Calculated properties

Within DFT-r2SCAN, Sr2NiRh3Sb4 (space group P-4m2) is found to have a strontium 4d density of states at the Fermi energy per eV per strontium atom of 0.39, a nickel 3d density of states at the Fermi energy per eV per nickel atom of 0.78, a rhodium 4d density of states at the Fermi energy per eV per rhodium atom of 0.61, an antimony 5s density of states at the Fermi energy per eV per antimony atom of 0.047 and an antimony 5p density of states at the Fermi energy per eV per antimony atom of 0.40.
Within r2SCAN+rVV10, KLiSrBr4 (space group P2_1/m) is found to have a hole effective mass along [010] of 0.46 mₑ, a hole effective mass at 5° from the normal to the bc plane of 6.6 mₑ and a hole eff. mass (5° from c) of 11 mₑ.